Within r2SCAN+U, tetragonal perovskite bismuth cobaltate is found to have a density of 7.95 g/cm³ and an energy above competing phases of 42 meV/atom.